First-principles data

1. H₉Li₂Ni₆Rh (space group Immm): r²SCAN density 6.74 g/cm3, cohesive energy (E_coh) 3.33 eV per atom, D(E_F) 0.341 per eV per atom
2. Cu₂O₇Sr₄ (space group C2/m): r²SCAN+U density 5.20 g/cm3, E_hull (compound itself excluded from the hull) 35 meV atom⁻¹
3. AgAlCd₂Te₄ (space group I-4): r²SCAN density 5.49 g/cm3, E_hull (compound itself excluded from the hull) 5 meV atom⁻¹, cohesive energy (E_coh) 2.71 eV per atom
4. Cd₃FeSe₄ (space group Pmm2): r²SCAN density 5.42 g/cm3, E_hull (compound itself excluded from the hull) 44 meV atom⁻¹, cohesive energy (E_coh) 2.88 eV per atom
5. Au₄MgZn₃ (space group R-3m): r²SCAN density 13.05 g/cm3, E_hull (compound itself excluded from the hull) 4 meV atom⁻¹, D(E_F) 0.25 per eV per atom
6. chalcopyrite-type CuN₂P: r²SCAN density 5.32 g/cm3, E_hull (compound itself excluded from the hull) 16 meV atom⁻¹, cohesive energy (E_coh) 4.48 eV per atom
7. Cs₂NaO₆P₃S₃ (space group P2₁3): r²SCAN density 3.00 g/cm3, E_hull (compound itself excluded from the hull) 60 meV atom⁻¹, cohesive energy (E_coh) 4.41 eV per atom
8. Mg₆Mn₂Ni₃O₁₂ (space group C2): r²SCAN+U density 4.64 g/cm3, E_hull (compound itself excluded from the hull) 40 meV atom⁻¹